Computed values

## +0.3%-strained Si with Al concentration 4×10¹³ cm⁻³
effective-mass theory with HSE06 parameters and dopant level results
binding energy (BE): 44.2 meV
rms radius r_rms: 2.49 nm

## Cd-doped InP (5.5×10¹⁶ cm⁻³) under +0.2% strain
VASP (PBEsol) results
binding energy (BE): 41.5 meV
rms radius r_rms: 2.67 nm
carrier freeze-out temperature: 134 K